{"compound": "NaTbSe₂", "space_group": "R3̄m, No. 166", "system": "at 600 K", "method": "r2SCAN+rVV10", "cubic-to-harmonic force ratio in percent at classical thermal displacements": 29, "four-phonon share of heat-carrying phonon scattering in per cent": 19, "off-diagonal contribution to lattice thermal conductivity in percent": 9}
{"compound": "tetragonal TmAgTe₂", "system": "at 300 K", "method": "r2SCAN+rVV10", "cubic-to-harmonic force ratio in percent at classical thermal displacements": 23, "four-phonon share of heat-carrying phonon scattering in per cent": 13, "off-diagonal contribution to lattice thermal conductivity in percent": 12}
{"compound": "Hf₃Ni₄Bi₂Sb₂", "space_group": "I4̄2m, No. 121", "system": "at 600 K", "method": "r²SCAN", "cubic-to-harmonic force ratio in percent at classical thermal displacements": 19, "four-phonon share of heat-carrying phonon scattering in per cent": 5, "off-diagonal contribution to lattice thermal conductivity in percent": 4}
{"compound": "RbMnAs", "space_group": "P4/nmm, No. 129", "system": "at 300 K", "method": "r2SCAN+rVV10", "cubic-to-harmonic force ratio in percent at classical thermal displacements": 22, "four-phonon share of heat-carrying phonon scattering in per cent": 8, "off-diagonal contribution to lattice thermal conductivity in percent": 1}
{"compound": "LiGaS₂", "space_group": "Pna2₁, No. 33", "system": "at 300 K", "method": "r²SCAN", "cubic-to-harmonic force ratio in percent at classical thermal displacements": 20, "four-phonon share of heat-carrying phonon scattering in per cent": 11, "off-diagonal contribution to lattice thermal conductivity in percent": 1}
{"compound": "MgFeF₆", "space_group": "P1̄, No. 2", "system": "at 300 K", "method": "r2SCAN+U", "cubic-to-harmonic force ratio in percent at classical thermal displacements": 20, "four-phonon share of heat-carrying phonon scattering in per cent": 13, "off-diagonal contribution to lattice thermal conductivity in percent": 11}
{"compound": "tetragonal CaFeAsF", "system": "at 600 K", "method": "r²SCAN", "cubic-to-harmonic force ratio in percent at classical thermal displacements": 28, "four-phonon share of heat-carrying phonon scattering in per cent": 18, "off-diagonal contribution to lattice thermal conductivity in percent": 6}
{"compound": "Ca₃Mg₂Fe(CO₃)₆", "space_group": "P1̄, No. 2", "system": "at 600 K", "method": "r2SCAN+U", "cubic-to-harmonic force ratio in percent at classical thermal displacements": 18, "four-phonon share of heat-carrying phonon scattering in per cent": 25}
{"compound": "LaSeF", "space_group": "P-6m2", "system": "at 300 K", "method": "r²SCAN", "cubic-to-harmonic force ratio in percent at classical thermal displacements": 15, "four-phonon share of heat-carrying phonon scattering in per cent": 11, "off-diagonal contribution to lattice thermal conductivity in percent": 1}
{"compound": "BaAl₂SiS₆", "space_group": "P1, No. 1", "system": "at 300 K", "method": "r²SCAN", "cubic-to-harmonic force ratio in percent at classical thermal displacements": 16, "four-phonon share of heat-carrying phonon scattering in per cent": 12, "off-diagonal contribution to lattice thermal conductivity in percent": 11}
{"compound": "orthorhombic perovskite YCoO₃", "system": "at 600 K", "method": "r2SCAN+U", "cubic-to-harmonic force ratio in percent at classical thermal displacements": 20, "four-phonon share of heat-carrying phonon scattering in per cent": 8, "off-diagonal contribution to lattice thermal conductivity in percent": 11}
{"compound": "Ni₂Ge₃O₈", "space_group": "C2/m, No. 12", "system": "at 300 K", "method": "r2SCAN+U", "cubic-to-harmonic force ratio in percent at classical thermal displacements": 13, "four-phonon share of heat-carrying phonon scattering in per cent": 3, "off-diagonal contribution to lattice thermal conductivity in percent": 2}
{"compound": "AlSiP", "space_group": "P3m1, No. 156", "system": "at 300 K", "method": "r²SCAN", "cubic-to-harmonic force ratio in percent at classical thermal displacements": 15, "four-phonon share of heat-carrying phonon scattering in per cent": 8, "off-diagonal contribution to lattice thermal conductivity in percent": 0.00}
{"compound": "Ba₂MnZrSe₅", "space_group": "Cmc2₁, No. 36", "system": "at 300 K", "method": "r2SCAN+rVV10", "cubic-to-harmonic force ratio in percent at classical thermal displacements": 20, "four-phonon share of heat-carrying phonon scattering in per cent": 9, "off-diagonal contribution to lattice thermal conductivity in percent": 14}
{"compound": "BaLa₂MnSe₅", "space_group": "I4/mcm, No. 140", "system": "at 600 K", "method": "r2SCAN+rVV10", "cubic-to-harmonic force ratio in percent at classical thermal displacements": 27, "four-phonon share of heat-carrying phonon scattering in per cent": 22, "off-diagonal contribution to lattice thermal conductivity in percent": 40}
{"compound": "GdCuO2", "space_group": "P63/mmc", "system": "at 300 K", "method": "r²SCAN", "cubic-to-harmonic force ratio in percent at classical thermal displacements": 20, "four-phonon share of heat-carrying phonon scattering in per cent": 16, "off-diagonal contribution to lattice thermal conductivity in percent": 1}
{"compound": "ZrCl₃", "space_group": "C2/m, No. 12", "system": "at 600 K", "method": "r2SCAN+rVV10", "cubic-to-harmonic force ratio in percent at classical thermal displacements": 27, "four-phonon share of heat-carrying phonon scattering in per cent": 23, "off-diagonal contribution to lattice thermal conductivity in percent": 14}
{"compound": "K₂LiMnO₄", "space_group": "C2/m, No. 12", "system": "at 300 K", "method": "r2SCAN+U", "cubic-to-harmonic force ratio in percent at classical thermal displacements": 21, "four-phonon share of heat-carrying phonon scattering in per cent": 27, "off-diagonal contribution to lattice thermal conductivity in percent": 26}
{"compound": "Y₂NiB₄O₁₀", "space_group": "P2₁/c, No. 14", "system": "at 600 K", "method": "r2SCAN+U", "cubic-to-harmonic force ratio in percent at classical thermal displacements": 15, "four-phonon share of heat-carrying phonon scattering in per cent": 5, "off-diagonal contribution to lattice thermal conductivity in percent": 16}
{"compound": "K₂Te₃", "space_group": "Pnma, No. 62", "system": "at 300 K", "method": "r2SCAN+rVV10", "cubic-to-harmonic force ratio in percent at classical thermal displacements": 28, "four-phonon share of heat-carrying phonon scattering in per cent": 11, "off-diagonal contribution to lattice thermal conductivity in percent": 20}
{"compound": "Cr3MoSe8", "space_group": "Pm", "system": "at 300 K", "method": "r2SCAN+rVV10", "cubic-to-harmonic force ratio in percent at classical thermal displacements": 15, "four-phonon share of heat-carrying phonon scattering in per cent": 7, "off-diagonal contribution to lattice thermal conductivity in percent": 1}
{"compound": "Al2(SeO3)3", "space_group": "P63/m", "system": "at 300 K", "method": "r²SCAN", "cubic-to-harmonic force ratio in percent at classical thermal displacements": 14, "four-phonon share of heat-carrying phonon scattering in per cent": 7, "off-diagonal contribution to lattice thermal conductivity in percent": 5}
{"compound": "FeGa", "space_group": "R3̄m, No. 166", "system": "at 600 K", "method": "r²SCAN", "cubic-to-harmonic force ratio in percent at classical thermal displacements": 25, "four-phonon share of heat-carrying phonon scattering in per cent": 12, "off-diagonal contribution to lattice thermal conductivity in percent": 34}
{"compound": "Ba₃GdRe₂O₉", "space_group": "P6₃/mmc, No. 194", "system": "at 300 K", "method": "r²SCAN", "cubic-to-harmonic force ratio in percent at classical thermal displacements": 16, "four-phonon share of heat-carrying phonon scattering in per cent": 23, "off-diagonal contribution to lattice thermal conductivity in percent": 24}
{"compound": "Ca₄IrO₆", "space_group": "R3̄c, No. 167", "system": "at 600 K", "method": "r²SCAN", "cubic-to-harmonic force ratio in percent at classical thermal displacements": 22, "four-phonon share of heat-carrying phonon scattering in per cent": 13, "off-diagonal contribution to lattice thermal conductivity in percent": 27}
{"compound": "Sr₂FeF₆", "space_group": "P2₁/c, No. 14", "system": "at 300 K", "method": "r2SCAN+U", "cubic-to-harmonic force ratio in percent at classical thermal displacements": 25, "four-phonon share of heat-carrying phonon scattering in per cent": 8, "off-diagonal contribution to lattice thermal conductivity in percent": 23}
{"compound": "LiZnPS₄", "space_group": "I4̄, No. 82", "system": "at 300 K", "method": "r²SCAN", "cubic-to-harmonic force ratio in percent at classical thermal displacements": 17, "four-phonon share of heat-carrying phonon scattering in per cent": 13, "off-diagonal contribution to lattice thermal conductivity in percent": 2}
{"compound": "Y₂InSbO₇", "space_group": "Imma, No. 74", "system": "at 300 K", "method": "r²SCAN", "cubic-to-harmonic force ratio in percent at classical thermal displacements": 14, "four-phonon share of heat-carrying phonon scattering in per cent": 16, "off-diagonal contribution to lattice thermal conductivity in percent": 22}
{"compound": "MgZrPd₂Bi₂", "space_group": "I4̄2d, No. 122", "system": "at 300 K", "method": "r²SCAN", "cubic-to-harmonic force ratio in percent at classical thermal displacements": 17, "four-phonon share of heat-carrying phonon scattering in per cent": 6, "off-diagonal contribution to lattice thermal conductivity in percent": 2}
{"compound": "KPrSiSe₄", "space_group": "P2₁, No. 4", "system": "at 300 K", "method": "r2SCAN+rVV10", "cubic-to-harmonic force ratio in percent at classical thermal displacements": 19, "four-phonon share of heat-carrying phonon scattering in per cent": 10, "off-diagonal contribution to lattice thermal conductivity in percent": 18}
{"compound": "La₃GaO₆", "space_group": "Cmc2₁, No. 36", "system": "at 600 K", "method": "r²SCAN", "cubic-to-harmonic force ratio in percent at classical thermal displacements": 24, "four-phonon share of heat-carrying phonon scattering in per cent": 11, "off-diagonal contribution to lattice thermal conductivity in percent": 28}
{"compound": "MnV2O6", "space_group": "C2/c", "system": "at 300 K", "method": "r2SCAN+U", "cubic-to-harmonic force ratio in percent at classical thermal displacements": 16, "four-phonon share of heat-carrying phonon scattering in per cent": 26, "off-diagonal contribution to lattice thermal conductivity in percent": 17}